At the LAK on r2SCAN geometries level, an O atom (neighbours Ga at 1.84 Å (which has 3 O), Zn at 2.07 Å (4 O), Zn at 2.12 Å (4 O), In at 2.18 Å (6 O); 2.47 Å from the defect) at an O vacancy (charge +1; the missing O was bonded to 2 In, 1 Ga and 1 Zn; nearest metals Ga at 1.7 Å, Zn at 2.0 Å, In at 2.5 Å, In at 2.9 Å and Ga at 3.2 Å) in low-density amorphous InGaZnO4 (5.53 g/cm³) (remark: not checked against measurements; a learned potential made the glass; this form is never the stable one in HSE06) shows a ¹⁷O isotropic hfcc of -42.5 MHz, a smallest-magnitude principal component of the oxygen-17 hyperfine interaction of -31.6 MHz, an intermediate-magnitude principal value of the ¹⁷O hyperfine tensor of -31.9 MHz and a largest-magnitude principal component of the oxygen-17 hyperfine interaction of -64.0 MHz.